First-principles data

Q: What does r2SCAN meta-GGA give for Ca$_2$MgRhO$_6$ in C2/m?
A: The quadrupole coupling size (Mg) is 1.64 MHz, the highest NQR line (Mg) is 0.475 MHz, the field gradient Vzz (Rh) is -1.28 ×10²¹ V/m² and the field gradient's asymmetry (Rh) is 0.33.

Q: What does r2SCAN meta-GGA give for Y$_3$PdGa$_3$Ge$_2$ in P$\bar{6}$2m?
A: The quadrupole coupling size (Ge) is 58.6 MHz and the highest NQR line (Ge) is 9.77 MHz.

Task: estimate the r²SCAN+rVV10 result for CaLaAuSe$_3$ in Cmcm.
Answer: quadrupole coupling size (La) 10.3 MHz and highest NQR line (La) 2.18 MHz

Task: estimate the r2SCAN meta-GGA result for LaSc2Mg9 in R-3m.
Answer: quadrupole coupling size (Sc) 2.63 MHz and highest NQR line (Sc) 0.564 MHz

Task: estimate the r2SCAN meta-GGA result for EuCu$_2$SiS$_4$ in I$\bar{4}$2m.
Answer: quadrupole coupling size (S) 14.6 MHz and highest NQR line (S) 8.10 MHz

Q: What does r2SCAN meta-GGA give for Ba$_2$CuF$_6$ in I4/mmm?
A: The quadrupole coupling size (Cu) is 114 MHz and the highest NQR line (Cu) is 57.0 MHz.

Task: estimate the r²SCAN+rVV10 result for KEuS$_2$ in R$\bar{3}$m.
Answer: quadrupole coupling size (S) 2.55 MHz and highest NQR line (S) 1.28 MHz

Task: estimate the r2SCAN meta-GGA result for Cs2Li2PuO6 in R-3m.
Answer: quadrupole coupling size (Li) 0.404 MHz, highest NQR line (Li) 0.202 MHz, field gradient Vzz (O) 5.29 ×10²¹ V/m², field gradient's asymmetry (O) 0.04, quadrupole coupling size (O) 3.28 MHz and highest NQR line (O) 0.983 MHz

Q: What does r²SCAN+U give for Cs$_2$NiPd$_3$F$_{12}$ in C2/m?
A: The quadrupole coupling size (Ni) is 19.6 MHz and the highest NQR line (Ni) is 9.85 MHz.

Q: What does r²SCAN+rVV10 give for AuInZrTe$_3$ in Cmcm?
A: The quadrupole coupling size (Zr) is 22.7 MHz and the highest NQR line (Zr) is 6.37 MHz.

Task: estimate the r2SCAN meta-GGA result for ScZrTi$_2$P$_2$ in I4mm.
Answer: quadrupole coupling size (Zr) 24.2 MHz, highest NQR line (Zr) 7.27 MHz, field gradient Vzz (Ti) -2.25 ×10²¹ V/m², field gradient's asymmetry (Ti) 0.77, quadrupole coupling size (Ti) 13.4 MHz and highest NQR line (Ti) 2.69 MHz

Task: estimate the r2SCAN meta-GGA result for ZrPdAl in P63/mmc.
Answer: quadrupole coupling size (Pd) 111 MHz, highest NQR line (Pd) 33.2 MHz, field gradient Vzz (Al) 2.55 ×10²¹ V/m², field gradient's asymmetry (Al) 0.00, quadrupole coupling size (Al) 9.05 MHz and highest NQR line (Al) 2.72 MHz

Q: What does r2SCAN meta-GGA give for ScZn$_2$Ga in P4/mmm?
A: The quadrupole coupling size (Zn) is 7.55 MHz, the highest NQR line (Zn) is 2.26 MHz, the field gradient Vzz (Ga) is 7.16 ×10²¹ V/m², the field gradient's asymmetry (Ga) is 0.00, the quadrupole coupling size (Ga) is 29.6 MHz and the highest NQR line (Ga) is 14.8 MHz.

Q: What does r²SCAN+rVV10 give for GdO(NO$_3$) in Aem2?
A: The quadrupole coupling size (N) is 0.600 MHz and the highest NQR line (N) is 0.536 MHz.

Q: What does r2SCAN meta-GGA give for Na$_2$LiRhH$_4$ in Cmcm?
A: The quadrupole coupling size (Li) is 0.169 MHz, the highest NQR line (Li) is 0.094 MHz, the field gradient Vzz (Rh) is 19.6 ×10²¹ V/m² and the field gradient's asymmetry (Rh) is 0.02.

Task: estimate the r²SCAN+U result for Ni$_2$NbBO$_6$ in Pnma.
Answer: quadrupole coupling size (Nb) 74.2 MHz, highest NQR line (Nb) 11.8 MHz, field gradient Vzz (B) -0.63 ×10²¹ V/m², field gradient's asymmetry (B) 0.96, quadrupole coupling size (B) 0.616 MHz and highest NQR line (B) 0.352 MHz